[GGA-PBEsol] RP Sr2TiO4, (001) film clamped to the lattice of SrMoO3, space group Fmm2 (remark: not checked against measurements; its symmetry isn't settled): E(strained) − E(stress-free) = 61.4 meV per formula unit, average biaxial stress (+ tensile, − compressive) = 4.7 GPa, misfit strain u_m (biaxial, u_m > 0 for tension) = 2.04 %
[optB88-vdW//r2SCAN+rVV10] clean Ru(0001), MoCl5 adsorbed on a full inhibitor layer of acetylacetone (enol) (bound by Hacac → C5H7O2* + ½ H2; 2.5 per nm²), 1.57 nm² cell (remark: not checked against measurements; it binds more strongly between the inhibitors; the adsorbed precursor is ionized, so this holds only at about one per cell): adsorption energy of the intact molecule, negative when bound = -1.78 eV
[scalar-relativistic Hartree-Fock] pair of neutral P and Ca atoms in vacuum, lowest electronic state found, head-on collision, by centre-of-mass energy (remark: not checked against measurements): classical turning point at 1000 eV = 0.442 Å, classical turning point at 3000 eV = 0.2828 Å
[HSE06 ΔSCF on r2SCAN geometries] amorphous In-Ga-Zn oxide (In:Ga:Zn = 1:3:2), O atom (of a hydroxyl; neighbours Ga at 1.89 Å (which has 5 O), Ga at 1.94 Å (5 O); H at 0.987 Å; 0.99 Å from the defect) at an O vacancy holding two H (charge +2; as one H on metal and a hydroxyl; the missing O was bonded to 1 Ga and 3 Zn; nearest metals Ga at 1.7 Å, Zn at 2.1 Å, Zn at 2.2 Å, Zn at 2.7 Å and Ga at 3.0 Å) (remark: a learned potential made the glass; includes a lasting rearrangement of the glass; without the cell's charged background, about 0.2 eV higher per unit of positive charge): O 1s binding energy relative to the average for oxygen in the defect-free film = 1.09 eV
[HSE06 on r2SCAN geometries] amorphous InGaZnO_x (In/Ga/Zn molar ratio 3/1/2), In atom (bonded to 6 O; 3.81 Å from the defect) at an O vacancy holding one H (charge +1; as H on metal; the missing O was bonded to 2 In, 1 Ga and 1 Zn; nearest metals In at 2.0 Å, In at 2.2 Å, Ga at 2.3 Å, Zn at 2.9 Å and Ga at 3.3 Å) (remark: such values missed their lab check, which had only other elements; a learned potential made the glass): ¹¹⁵In C_Q = 416 MHz
[HSE06-D3//r2SCAN+rVV10] WCl5 adsorbed on Si(100)-(2×1), with one H on each dimer atom, coverage 0.85 per nm², intact (remark: not checked against measurements): adsorption energy, defined as E(adsorbate/surface) − E(surface) − E(free adsorbate) = -1.06 eV
[PBEsol on r2SCAN geometries] an extra Cu atom in amorphous Y2Si2O7, charge +1, mean over cells (remark: not checked against measurements; a learned potential made the glass): energy barrier to migrate 10 Å from the most stable site = 1.46 eV
[ωB97M-V/C-PCM//B3LYP-D4] Y(OH)2(H2O)-OSi(OH)3 + HF2⁻ reaction in water (Y–O bond breaking, Y silicate cluster model), 3 further explicit waters, etchant at 1 mol/L, a path on which the metal first binds the new group (remark: this method missed its lab check; the metal has fewer neighbors than in many solids, so may react far more easily than its film; the metal may hold too few waters; ωB97M-V's barriers on metals are below measured ones; forms with a further bridge, which can be much lower, were left out): ΔG‡ at 25 °C (maximum rise in G from the reactants or any prior minimum) = 62.6 kJ/mol, log10 k (Eyring, per bond, k in s⁻¹, 25 °C, 1 M etchant) = 1.8
[r²SCAN] a-InGaZnO4 (cooling rate 270 K/ps), O atom (bonded to 1 In, 1 Ga and 1 Zn; 2.79 Å from the defect) at interstitial H (charge -1; as H on metal; nearest metals Zn at 1.7 Å, In at 1.8 Å, Ga at 2.5 Å, Zn at 3.3 Å and Zn at 3.3 Å) (remark: such values missed their lab check; a learned potential made the glass; usually not the lowest form at this charge): ¹⁷O NMR quadrupolar coupling parameter C_Q = 3.66 MHz, η_Q = 0.85
[ωB97M-V//ωB97X-D3(BJ)] gas-phase dissociation (SiMe2OMe)2O → CH3OSi(CH3)2OSi(CH3)2OCH2 + H, parent molecule: 1,3-dimethoxytetramethyldisiloxane (remark: not checked against measurements): bond dissociation energy (BDE) at 0 K = 4.05 eV
[ωB97M-V/SMD//B3LYP-D4 with no outer waters] [NbOF(OH)3(H2O)]− in water, distorted octahedral, singlet: highest occupied MO energy = -10.342 eV, lowest virtual orbital energy ε_L (possibly a diffuse state) = 0.746 eV, continuum solvation energy = -347.2 kJ/mol, magnitude of the dipole moment with the center of mass as origin = 11.31 D
[rev-vdW-DF2] Rh(CH3)Cl2* + H* -> RhCl2* + CH4* on Al/Rh-terminated RhAl (110): Rh-C separation at the saddle point for the dissociating bond = 2.17 Å, C–H distance in the transition state, forming bond = 1.65 Å, abs(ν_imag) at the TS, rigid slab = 844 cm⁻¹, net QTAIM charge on the adsorbate in the transition state = -1.33 e, zero-point energy contribution to the forward activation barrier = -0.02 eV
[B2GP-PLYP-D3(BJ)//ωB97X-D3(BJ)] the gas-phase dissociative ionization e⁻ + SiMe3(SH) → SiMe3 + SH⁺ + 2 e⁻ (remark: not checked against measurements): 0 K thermochemical threshold energy = 14.27 eV
[r2SCAN+rVV10] HBr on amorphous SiO2 with 2.1 trimethylsiloxy (OSiMe3) and 2.1 OH groups per nm², coverage 0.69 per nm², intact (remark: one small patch, and a learned potential made the glass; the surface is metastable, as it has a lower form): net Bader charge of the adsorbate = -0.02 e, ΔE_vac on adsorption = 0.19 eV
[PBEsol at r2SCAN's lattice] zinc selenide (ZnSe), vacancy–H defect pair (v(Se)–H(i)), charge +1, C2v symmetry, local vibrational mode: the highest of 3, an asymmetric Zn-H-Zn stretch (remark: rough, as the stretch pulls hard on its neighbours): harmonic frequency calculated in the 64-atom host supercell with one k-point = 1146 cm⁻¹
[transition-state theory on optB88-vdW//r2SCAN+rVV10] clean Cu(111), reaction Ru(tmm)(CO)3 → Ru(tmm)(CO)2* + CO* (Ru(tmm)(CO)3 = tricarbonyl(trimethylenemethane)ruthenium) at a full inhibitor layer of aniline (bound by aniline → C6H6N* + ½ H2; 5.4 per nm²), less one molecule per cell,, 1.48 nm² cell, gas at 10 Pa (remark: not checked against measurements; a surface atom is drawn up, over an unknown barrier; from a constrained structure, not a true saddle; the final products' energy is unknown; with estimated vibrations): log₁₀ of the net reaction rate per surface site (s⁻¹) at 150 °C, side reactions ignored = -29.2, log₁₀ of the net reaction rate per surface site (s⁻¹) at 250 °C, side reactions ignored = -23.8, log₁₀ of the net reaction rate per surface site (s⁻¹) at 350 °C, side reactions ignored = -20.0